DFT results

## 3C-SiC crystal (F-43m) with 3.0×10²¹ thallium atoms per cubic centimeter incorporated on 6.25% of its carbon sites, periodic array of neutral dopants, at the undoped r2SCAN lattice, no spin-orbit coupling
r2SCAN results
remark: not checked against measurements; the valence band edge is ill-defined
calculated ⟨E_IB⟩ − E_V of the lowest minority-spin gap impurity band: 1.20 eV
calculated E_min(IB, minority spin) − E_VBM for the lowest in-gap impurity band: 0.90 eV
calculated lowest minority-spin in-gap IB top above the VBM: 1.74 eV
electron filling of the lowest-energy minority-spin impurity band in the bandgap: 99 %
localisation on the Tl atom of the lowest minority-spin in-gap impurity band: 29 %
weight of the lowest minority-spin in-gap impurity band on the atoms neighboring Tl: 26 %

## Si-doped cubic BN (F-43m) with 1.56% of the N sites substituted (1.3×10²¹ cm⁻³), periodic array of neutral dopants, at the undoped r2SCAN lattice, site symmetry 3m, no spin-orbit coupling
LAK on r2SCAN geometries results
remark: not checked against measurements; another form is close in energy, and other methods may prefer it
calculated ⟨E_IB⟩ − E_V of the lowest minority-spin gap impurity band: 1.72 eV
calculated E_min(IB, minority spin) − E_VBM for the lowest in-gap impurity band: 1.54 eV
calculated lowest minority-spin in-gap IB top above the VBM: 1.94 eV
electron filling of the lowest-energy minority-spin impurity band in the bandgap: 100 %
localisation on the Si atom of the lowest minority-spin in-gap impurity band: 27 %
weight of the lowest minority-spin in-gap impurity band on the atoms neighboring Si: 33 %